First-principles data

formula & symmetry & case & method & calculated min. direct gap [eV] \\
\hline
Na2Cu2ZrS4 & C2/m, #12 & (001)-oriented surface, 13.0 Å thick layer & HSE12s & 1.003 \\